crystal	space group	system	functional	remark	result	lab value
Ti4O7	P-1	-	r2SCAN	-	formation energy -3.26 eV/atom	formation enthalpy = -3404.5 kJ/mol (single crystal, 298.15 K, 3rd law equilibria)
Cu2ZnGeTe2S2	P1	(1-11) slab	r2SCAN+rVV10	may be polar	surface energy 0.59 J/m2	-
KRh2As2	I4/mmm	-	r2SCAN+rVV10	-	shear modulus 35 GPa; Young's modulus 87 GPa	-
YMoO3	Pnma	-	HSE06	-	calculated band gap 2.67 eV	-